formula & space group & case & functional & result \\
\hline
Al$_3$InAs$_2$Sb$_2$ & P3m1 & (11$\bar{2}$0) face, 6.4 Å film & HSE03 & electron affinity (EA) 4.31 eV \\
FeTa & Pm$\bar{3}$m & (110) face, 6.4 Å film & DFT-LDA & net magnetization 0.03 μB/atom \\